Computed values

| formula | space group | system | functional | result |
|---|---|---|---|---|
| hexagonal Mg4AsBr5 | #189 | - | r²SCAN | formation energy -1.45 eV atom⁻¹ |
| TaNbCN | R3m | (11-20) surface, 4.7 Å film | GGA-PBEsol | mean nearest-neighbour distance 2.130 Å; film thickness (nucleus to nucleus) 3.177 Å; shortest interatomic distance 2.066 Å |
| monoclinic Zn3Al2N4 | #15 | - | PET-OMAD-S+D3(BJ) (machine-learned potential) | formation energy -0.56 eV atom⁻¹ |
| trigonal SnSi4C5 | #156 | point defect P_C (site 3 of 5), 1 in every 20 substituted | GGA-PBEsol | a 3.207 Å; unit-cell parameter c 13.15 Å; mean dopant–neighbour distance over the 4 closest atoms 2.191 Å; atomic volume change ΔΩ/Ω0 2.846 % |